DFT results

* clean Si(001)-(2×1) with one top-layer C neighbour that is not bonded to the reaction site, at the nearest like site, reaction AsH3(g) → AsH2* + H* (dissociative adsorption) at the two atoms of one dimer (bare Si and bare Si), 2.36 nm² surface cell: r2SCAN+rVV10 As-Si distance at the transition state (a bond that the reaction forms) 2.41 Å, H-Si distance at the transition state (a bond that the reaction forms) 2.15 Å, As-H distance at the transition state (a bond that the reaction breaks) 1.63 Å, lower bound on the transition state's imaginary frequency 852 cm-1
* 2×1-reconstructed Si(001), otherwise Cl-terminated, reaction AsH3(g) → AsH2* + H* (dissociative adsorption) at the two atoms of one dimer (bare Si and bare Si), 2.36 nm² surface cell: r2SCAN+rVV10 As-Si distance at the transition state (a bond that the reaction forms) 2.40 Å, H-Si distance at the transition state (a bond that the reaction forms) 2.16 Å, As-H distance at the transition state (a bond that the reaction breaks) 1.63 Å, lower bound on the transition state's imaginary frequency 834 cm-1
* bare Si0.75Ge0.25(001)-2×1 surface, epitaxially strained to silicon (−1.0%), reaction AsH3(g) → AsH2* + H* (dissociative adsorption) at the two atoms of one dimer (bare Si and bare Si), 2.36 nm² surface cell: r2SCAN+rVV10 (remark: one random arrangement of the alloy) As-Si distance at the transition state (a bond that the reaction forms) 2.40 Å, H-Si distance at the transition state (a bond that the reaction forms) 2.14 Å, As-H distance at the transition state (a bond that the reaction breaks) 1.64 Å, lower bound on the transition state's imaginary frequency 849 cm-1
* bare Si(001)-2×1 surface, reaction AsH2C(CH3)3(g) → AsHC(CH3)3* + H* (dissociative adsorption; AsHC(CH3)3 goes to the Si atom and H to the Ge atom) at neighbouring atoms of two dimers in one row (bare Si and bare Ge), 2.36 nm² surface cell: r2SCAN+rVV10 As-Si distance at the transition state (a bond that the reaction forms) 2.38 Å, H-Ge distance at the transition state (a bond that the reaction forms) 1.86 Å, As-H distance at the transition state (a bond that the reaction breaks) 1.81 Å, lower bound on the transition state's imaginary frequency 663 cm-1